Calculated properties

| Crystal | Symmetry | Case | Theory | Theoretical min. direct gap [eV] |
|---|---|---|---|---|
| hanawaltite (Cl2Hg7O3) | - | - | DSH+SOC | 2.206 |
| AuOSY | Cmme | +2% biaxial strain in the (001) plane, other dimensions held | B3LYP | 1.819 |
| O4Pb2Ti | I4/mmm | on the lattice of Ca2TiO4 | HSE06 | 2.193 |
| NbSe4Y | C2/c | +1.5% biaxial strain in the (100) plane | HSE06 | 0.860 |